crystal & case & functional & remark & minimum bond distance r$_{min}$(Si–Ni) [Å] & length of the longest silicon–nickel bond [Å] & d(Si–Si) [Å] & r(Si_surf–B_ads) [Å] \\
\hline
bare NiSi(010), in the setting Pnma, whose b is the shortest axis & surface Si atom (bonded to 4 Ni and Si, and to B of the adsorbate; 0.1 Å above the adsorbate-free surface's top heavy atom) beside reacted BCl3 (split into BCl2 (on Ni and Si) and Cl (on Si)), coverage 0.89 per nm² & r2SCAN+rVV10 & the thin slab distorts; the surface is metastable, as it has a lower form; other products may be lower & 2.30 & 2.42 & 2.49 & 2.12 \\